formula, method, remark, "log10 of the forward rate coefficient in s⁻¹ per surface site at 200 °C, for unit coverages of the reactants", "log10 of the forward rate coefficient in s⁻¹ per surface site at 300 °C, for unit coverages of the reactants", "log10 of the forward rate coefficient in s⁻¹ per surface site at 400 °C, for unit coverages of the reactants", base-10 logarithm of the per-site reverse rate constant in s⁻¹ at 300 °C and unit coverages
step in which adsorbed RhCl3 and adsorbed B react to give adsorbed RhCl2 and adsorbed BCl on Rh(111), harmonic transition-state theory on r²SCAN+rVV10//rev-vdW-DF2, the same calculation in rev-vdW-DF2 missed its lab check on barriers; the slab's lower magnetic state isn't used, 7.3, 8.2, 8.8, 4.3